r²SCAN+rVV10 shifted to the HSE06 gap predicts that LaAgP2Se6 in P-31c has a refractive index in the long-wavelength limit of 2.60, an electronic part of the relative permittivity (εel) of 6.78, a real part of the complex refractive index at 589 nm of 2.85, a birefringence in the long-wavelength limit of 0.278, a refractive-index anisotropy at 589 nm of 0.356 and an optical absorption edge at 1 μm⁻¹ (direct transitions only) of 2.50 eV. r²SCAN shifted to the HSE06 gap predicts that InGeO₃ in C2/c has a refractive index in the long-wavelength limit of 2.05, an electronic part of the relative permittivity (εel) of 4.20, a real part of the complex refractive index at 589 nm of 2.15, a birefringence in the long-wavelength limit of 0.033, a refractive-index anisotropy at 589 nm of 0.049 and an Abbe number Vd of 11. DFT-r2SCAN gives Ba2CaPd in Pnna a density of states at the Fermi level of 0.43 per eV per atom. DFT-r2SCAN predicts that Cr₂Ru₅Ir in Amm2 has a bulk modulus of 258 GPa.